amorphous oxide of In and Ga in the atomic ratio 1:5, O atom (bonded to 3 Ga; 2.83 Å from the defect) at an O vacancy holding one H (charge -1; as H on metal; the missing O was bonded to 1 In and 2 Ga; nearest metals In at 1.8 Å, Ga at 2.0 Å, Ga at 2.2 Å, Ga at 3.3 Å and Ga at 3.5 Å) by r2SCAN (remark: not checked against measurements; a learned potential made the glass; metals trap two of the electrons, and in HSE06 such forms are almost never as stable as charge +1; without the cell's charged background, about 0.2 eV higher per unit of positive charge; with the core hole its sign may differ) → initial-state O 1s core-level shift (CLS) from the mean O binding energy in the defect-free film -0.09 eV, initial-state contribution to the O 1s binding energy shift, referenced to the same atom with no defect present -0.13 eV
amorphous In-Ga-Zn oxide (In:Ga:Zn = 3:2:1), O atom (bonded to 1 Ga and 3 Zn; 2.73 Å from the defect) at an O vacancy (charge +2; the missing O was bonded to 1 In, 1 Ga and 2 Zn; nearest metals In at 2.2 Å, Zn at 2.3 Å, Ga at 2.5 Å, Zn at 2.6 Å and In at 3.6 Å) by r2SCAN (remark: not checked against measurements; a learned potential made the glass; includes a lasting rearrangement of the glass; without the cell's charged background, about 0.2 eV higher per unit of positive charge; with the core hole its sign may differ) → initial-state O 1s core-level shift (CLS) from the mean O binding energy in the defect-free film 0.49 eV, initial-state contribution to the O 1s binding energy shift, referenced to the same atom with no defect present 0.50 eV
amorphous In-Ga-Zn-O (In:Ga:Zn = 2:3:1), O atom (bonded to 3 In; 2.81 Å from the defect) at an O vacancy (charge +2; the missing O was bonded to 4 In; nearest metals In at 2.2 Å, In at 2.4 Å, In at 2.6 Å, Ga at 2.7 Å and In at 2.8 Å) by r2SCAN (remark: not checked against measurements; a learned potential made the glass; without the cell's charged background, about 0.2 eV higher per unit of positive charge; with the core hole its sign may differ) → initial-state O 1s core-level shift (CLS) from the mean O binding energy in the defect-free film -0.13 eV, initial-state contribution to the O 1s binding energy shift, referenced to the same atom with no defect present 0.49 eV
amorphous oxide of In and Ga in the atomic ratio 1:2, O atom (bonded to 3 In; to 3 In and 1 Ga without the defect; 2.15 Å from the defect) at an O vacancy holding one H (charge +1; as H on metal; the missing O was bonded to 3 In and 1 Ga; nearest metals Ga at 1.9 Å, In at 2.1 Å, In at 2.3 Å, In at 2.7 Å and In at 3.6 Å) by r2SCAN (remark: not checked against measurements; a learned potential made the glass; without the cell's charged background, about 0.2 eV higher per unit of positive charge; with the core hole its sign may differ) → initial-state O 1s core-level shift (CLS) from the mean O binding energy in the defect-free film -0.21 eV, initial-state contribution to the O 1s binding energy shift, referenced to the same atom with no defect present 0.07 eV
amorphous Ga-Zn oxide (Ga:Zn = 1:2), O atom (neighbours Zn at 1.91 Å (which has 4 O), Zn at 1.93 Å (4 O), Zn at 2.02 Å (4 O), Zn at 2.03 Å (4 O)), defect-free, quenched sample 7 by r2SCAN (remark: not checked against measurements; a learned potential made the glass) → initial-state O 1s core-level shift (CLS) from the mean O binding energy in the defect-free film -0.43 eV
InGaZnO4 (amorphous, quench rate = 3 K/ps), O atom (bonded to 2 In, 1 Ga and 1 Zn; 3.90 Å from the defect) at an O vacancy with one H 2.1 Å away (charge -1; as H on metal; the missing O was bonded to 2 In, 1 Ga and 1 Zn; the metals nearest to the vacant site are In at 1.3 Å, In at 2.1 Å, Ga at 2.3 Å, Zn at 2.7 Å and Ga at 3.4 Å) by r2SCAN (remark: not checked against measurements; a learned potential made the glass; metals trap two of the electrons, and in HSE06 such forms are almost never as stable as charge +1; without the cell's charged background, about 0.2 eV higher per unit of positive charge; with the core hole its sign may differ) → initial-state O 1s core-level shift (CLS) from the mean O binding energy in the defect-free film -0.06 eV, initial-state contribution to the O 1s binding energy shift, referenced to the same atom with no defect present 0.51 eV
amorphous In-Ga-Zn-O (In:Ga:Zn = 1:4:1), O atom (bonded to 1 In and 2 Ga; 2.91 Å from the defect) at an O vacancy (charge +2; the missing O was bonded to 1 Ga and 2 Zn; nearest metals Ga at 2.2 Å, Zn at 2.4 Å, Zn at 2.6 Å, Ga at 3.2 Å and Ga at 3.5 Å) by r2SCAN (remark: not checked against measurements; a learned potential made the glass; includes a lasting rearrangement of the glass; without the cell's charged background, about 0.2 eV higher per unit of positive charge; with the core hole its sign may differ) → initial-state O 1s core-level shift (CLS) from the mean O binding energy in the defect-free film 0.36 eV, initial-state contribution to the O 1s binding energy shift, referenced to the same atom with no defect present 0.26 eV
amorphous In-Ga oxide (In:Ga = 3:1), O atom (bonded to 2 In and 1 Ga; 2.56 Å from the defect) at interstitial H (charge -1; as H on metal; nearest metals In at 1.8 Å, In at 2.0 Å, Ga at 2.9 Å, In at 3.1 Å and In at 3.3 Å) by r2SCAN (remark: not checked against measurements; a learned potential made the glass; usually not the lowest form at this charge; without the cell's charged background, about 0.2 eV higher per unit of positive charge; with the core hole its sign may differ) → initial-state O 1s core-level shift (CLS) from the mean O binding energy in the defect-free film -0.15 eV, initial-state contribution to the O 1s binding energy shift, referenced to the same atom with no defect present -0.35 eV
amorphous oxide of Ga and Zn in the atomic ratio 5:1, O atom (neighbours Ga at 1.84 Å (which has 4 O), Ga at 1.85 Å (5 O), Ga at 2.02 Å (4 O); 2.54 Å from the defect) at an O vacancy holding two H (charge 0; as two H on metals; the missing O was bonded to 2 Ga and 1 Zn; nearest metals Ga at 1.7 Å, Ga at 1.9 Å, Zn at 2.0 Å, Ga at 3.0 Å and Ga at 3.2 Å) by r2SCAN (remark: not checked against measurements; a learned potential made the glass; with the core hole its sign may differ) → initial-state O 1s core-level shift (CLS) from the mean O binding energy in the defect-free film -0.23 eV, initial-state contribution to the O 1s binding energy shift, referenced to the same atom with no defect present -0.54 eV
amorphous oxide of Ga and Zn in the atomic ratio 2:1, O atom (bonded to 3 Ga; 3.92 Å from the defect) at interstitial H (charge -1; as a hydroxyl; nearest metals Ga at 2.4 Å, Zn at 2.7 Å, Ga at 2.7 Å, Ga at 3.0 Å and Zn at 3.1 Å) by r2SCAN (remark: not checked against measurements; a learned potential made the glass; metals trap two of the electrons; without the cell's charged background, about 0.2 eV higher per unit of positive charge; with the core hole its sign may differ) → initial-state O 1s core-level shift (CLS) from the mean O binding energy in the defect-free film 0.73 eV, initial-state contribution to the O 1s binding energy shift, referenced to the same atom with no defect present 0.09 eV
amorphous In-Ga-Zn oxide (In:Ga:Zn = 4:1:1), O atom (bonded to 4 In; 3.80 Å from the defect) at interstitial H (charge +1; as a hydroxyl; nearest metals In at 2.7 Å, Zn at 2.7 Å, Zn at 2.8 Å, In at 2.8 Å and In at 2.9 Å) by r2SCAN (remark: not checked against measurements; a learned potential made the glass; without the cell's charged background, about 0.2 eV higher per unit of positive charge; with the core hole its sign may differ) → initial-state O 1s core-level shift (CLS) from the mean O binding energy in the defect-free film 0.48 eV, initial-state contribution to the O 1s binding energy shift, referenced to the same atom with no defect present 0.03 eV
amorphous In-Ga oxide (In:Ga = 2:1), O atom (bonded to 1 In and 3 Ga; 2.74 Å from the defect) at an O vacancy holding one H (charge +1; as H on metal; the missing O was bonded to 1 In and 2 Ga; nearest metals Ga at 1.9 Å, Ga at 2.5 Å, In at 2.6 Å, In at 2.9 Å and Ga at 3.6 Å) by r2SCAN (remark: not checked against measurements; a learned potential made the glass; without the cell's charged background, about 0.2 eV higher per unit of positive charge; with the core hole its sign may differ) → initial-state O 1s core-level shift (CLS) from the mean O binding energy in the defect-free film 0.82 eV, initial-state contribution to the O 1s binding energy shift, referenced to the same atom with no defect present 0.09 eV
amorphous In-Ga-Zn-O (In:Ga:Zn = 2:1:3), O atom (bonded to 3 In; 3.91 Å from the defect) at interstitial H (charge -1; as H on metal; nearest metals Ga at 1.6 Å, In at 2.1 Å, In at 2.9 Å, Zn at 3.4 Å and Ga at 3.7 Å) by r2SCAN (remark: not checked against measurements; a learned potential made the glass; usually not the lowest form at this charge; includes a lasting rearrangement of the glass; without the cell's charged background, about 0.2 eV higher per unit of positive charge; with the core hole its sign may differ) → initial-state O 1s core-level shift (CLS) from the mean O binding energy in the defect-free film -0.86 eV, initial-state contribution to the O 1s binding energy shift, referenced to the same atom with no defect present -0.67 eV
amorphous In-Ga-Zn-O (In:Ga:Zn = 1:2:1), O atom (bonded to 2 In and 1 Ga; 3.11 Å from the defect) at interstitial H (charge -1; as a hydroxyl; nearest metals Ga at 2.3 Å, Ga at 2.3 Å, Zn at 2.8 Å, Zn at 3.0 Å and In at 3.0 Å) by r2SCAN (remark: not checked against measurements; a learned potential made the glass; metals trap two of the electrons, and in HSE06 such forms are almost never as stable as charge +1; includes a lasting rearrangement of the glass; without the cell's charged background, about 0.2 eV higher per unit of positive charge; with the core hole its sign may differ) → initial-state O 1s core-level shift (CLS) from the mean O binding energy in the defect-free film -0.86 eV, initial-state contribution to the O 1s binding energy shift, referenced to the same atom with no defect present -0.65 eV
amorphous oxide of In and Zn in the atomic ratio 1:5, O atom (bonded to 2 In and 3 Zn; 3.36 Å from the defect) at interstitial H (charge -1; as a hydroxyl; nearest metals Zn at 2.5 Å, Zn at 2.5 Å, Zn at 2.6 Å, Zn at 2.7 Å and In at 2.9 Å) by r2SCAN (remark: not checked against measurements; a learned potential made the glass; it may ionize in a larger cell; metals trap two of the electrons, and in HSE06 such forms are almost never as stable as charge +1; includes a lasting rearrangement of the glass; without the cell's charged background, about 0.2 eV higher per unit of positive charge; with the core hole its sign may differ) → initial-state O 1s core-level shift (CLS) from the mean O binding energy in the defect-free film 0.14 eV, initial-state contribution to the O 1s binding energy shift, referenced to the same atom with no defect present -0.17 eV
amorphous oxide of In and Zn in the atomic ratio 1:3, O atom (neighbours Zn at 1.95 Å (which has 4 O), In at 2.09 Å (5 O), In at 2.16 Å (6 O), In at 2.32 Å (6 O)), non-defective cell, melt-quench realization 7 by r2SCAN (remark: not checked against measurements; a learned potential made the glass) → initial-state O 1s core-level shift (CLS) from the mean O binding energy in the defect-free film 0.22 eV
amorphous oxide of Ga and Zn in the atomic ratio 1:5, O atom (bonded to 4 Zn; 3.55 Å from the defect) at an O vacancy (charge +2; the missing O was bonded to 1 Ga and 3 Zn; nearest metals Zn at 2.0 Å, Zn at 2.4 Å, Zn at 2.6 Å, Ga at 2.6 Å and Zn at 3.0 Å) by r2SCAN (remark: not checked against measurements; a learned potential made the glass; without the cell's charged background, about 0.2 eV higher per unit of positive charge; with the core hole its sign may differ) → initial-state O 1s core-level shift (CLS) from the mean O binding energy in the defect-free film 0.31 eV, initial-state contribution to the O 1s binding energy shift, referenced to the same atom with no defect present 0.11 eV
amorphous In-Ga-Zn oxide (In:Ga:Zn = 5:1:3), O vacancy holding two H (charge 0) by r2SCAN (remark: not checked against measurements; a learned potential made the glass; with the core hole its sign may differ; some sites include a lasting rearrangement of the glass) → defect-induced change in the average initial-state 1s binding energy of the same oxygen atoms within 4 Å of the defect (mean across 6 sites) 0.01 eV, initial-state O 1s ⟨E_B(with defect) − E_B(without defect)⟩ over the same O atoms within 4 Å of the defect (minimum of 6 sites) -0.12 eV, initial-state O 1s BE shift (avg. over O within 4 Å of the defect vs. same atoms without it, max. of 6 sites) 0.19 eV, 1σ spread of the initial-state O 1s core-level shift over 6 defect sites, each averaged over all O within 4 Å of the defect, referenced to the same atoms without the defect 0.12 eV
amorphous oxide of Ga and Zn in the atomic ratio 1:1, O atom (bonded to 2 Ga and 1 Zn; to 2 Ga and 2 Zn without the defect; 2.79 Å from the defect) at an O vacancy holding one H (charge -1; as H on metal; the missing O was bonded to 1 Ga and 2 Zn; nearest metals Ga at 1.7 Å, Zn at 2.0 Å, Zn at 2.3 Å, Zn at 2.8 Å and Ga at 3.6 Å) by r2SCAN (remark: not checked against measurements; a learned potential made the glass; it may ionize in a larger cell; metals trap two of the electrons; without the cell's charged background, about 0.2 eV higher per unit of positive charge; with the core hole its sign may differ) → initial-state O 1s core-level shift (CLS) from the mean O binding energy in the defect-free film 0.17 eV, initial-state contribution to the O 1s binding energy shift, referenced to the same atom with no defect present -0.35 eV
amorphous In-Ga-Zn-O (In:Ga:Zn = 3:1:1), O atom (bonded to 1 Ga and 2 Zn; 2.71 Å from the defect) at an O vacancy with one H 2.1 Å away (charge -1; as H on metal; the missing O was bonded to 1 In and 3 Zn; the metals nearest to the vacant site are Zn at 1.6 Å, Zn at 1.9 Å, In at 2.0 Å, Zn at 2.7 Å and Zn at 3.3 Å) by r2SCAN (remark: not checked against measurements; a learned potential made the glass; it may ionize in a larger cell; metals trap two of the electrons, and in HSE06 such forms are almost never as stable as charge +1; without the cell's charged background, about 0.2 eV higher per unit of positive charge; with the core hole its sign may differ) → initial-state O 1s core-level shift (CLS) from the mean O binding energy in the defect-free film 0.04 eV, initial-state contribution to the O 1s binding energy shift, referenced to the same atom with no defect present 0.26 eV
amorphous In-Ga-Zn oxide (In:Ga:Zn = 1:3:6), O atom (bonded to 1 Ga and 3 Zn; to 1 Ga and 2 Zn without the defect; 3.53 Å from the defect) at interstitial H (charge -1; as a hydroxyl; nearest metals Zn at 2.4 Å, In at 2.6 Å, Ga at 2.6 Å, Ga at 2.6 Å and Zn at 2.7 Å) by r2SCAN (remark: not checked against measurements; a learned potential made the glass; metals trap two of the electrons, and in HSE06 such forms are almost never as stable as charge +1; without the cell's charged background, about 0.2 eV higher per unit of positive charge; with the core hole its sign may differ) → initial-state O 1s core-level shift (CLS) from the mean O binding energy in the defect-free film -0.30 eV, initial-state contribution to the O 1s binding energy shift, referenced to the same atom with no defect present -0.05 eV
amorphous oxide of In and Ga in the atomic ratio 1:1, O atom (bonded to 3 In; 3.25 Å from the defect) at interstitial H (charge -1; as H on metal; nearest metals Ga at 1.8 Å, In at 2.1 Å, In at 2.3 Å, In at 3.0 Å and Ga at 3.3 Å) by r2SCAN (remark: not checked against measurements; a learned potential made the glass; usually not the lowest form at this charge; without the cell's charged background, about 0.2 eV higher per unit of positive charge; with the core hole its sign may differ) → initial-state O 1s core-level shift (CLS) from the mean O binding energy in the defect-free film -0.48 eV, initial-state contribution to the O 1s binding energy shift, referenced to the same atom with no defect present -0.18 eV
amorphous oxide of In and Zn in the atomic ratio 5:1, O atom (bonded to 3 In; 2.81 Å from the defect) at interstitial H (charge -1; as H on metal; nearest metals In at 1.9 Å, In at 2.0 Å, In at 2.8 Å, Zn at 3.0 Å and In at 3.2 Å) by r2SCAN (remark: not checked against measurements; a learned potential made the glass; usually not the lowest form at this charge; includes a lasting rearrangement of the glass; without the cell's charged background, about 0.2 eV higher per unit of positive charge; with the core hole its sign may differ) → initial-state O 1s core-level shift (CLS) from the mean O binding energy in the defect-free film -0.03 eV, initial-state contribution to the O 1s binding energy shift, referenced to the same atom with no defect present -0.03 eV
amorphous In-Ga-Zn-O (In:Ga:Zn = 1:1:2), O atom (bonded to 2 In and 2 Zn; 2.05 Å from the defect) at an O vacancy (charge +2; the missing O was bonded to 4 Zn; nearest metals Zn at 1.9 Å, Zn at 2.2 Å, Zn at 2.4 Å, Zn at 2.7 Å and Zn at 2.9 Å) by r2SCAN (remark: not checked against measurements; a learned potential made the glass; without the cell's charged background, about 0.2 eV higher per unit of positive charge; with the core hole its sign may differ) → initial-state O 1s core-level shift (CLS) from the mean O binding energy in the defect-free film -0.13 eV, initial-state contribution to the O 1s binding energy shift, referenced to the same atom with no defect present 0.17 eV